First-principles data

orthorhombic NiSbAs (Pmn2_1, orthorhombic), point defect N_{i}×, 24-atom host supercell by PBEsol => average DOS within approximately ±0.4 eV of the Fermi level 0.414 states/eV per atom
1T-platinum diselenide, point defect Mg_{Pt}, 1 out of 9 by HSE06+D3(BJ) => average DOS within approximately ±0.4 eV of the Fermi level 0.190 states/eV per atom
TiFe3C (Pm-3m), neutral Ti-on-Fe antisite, 35-atom cell by HSE12s => average DOS within approximately ±0.4 eV of the Fermi level 0.060 states/eV per atom
Zr2TiSe3Te3 (P3m1) by r2SCAN+D3(BJ) (remark: doubtful: the average over energy may be far from the value at the Fermi level itself, and can even change the other way) => average DOS within approximately ±0.4 eV of the Fermi level 0.264 states/eV per atom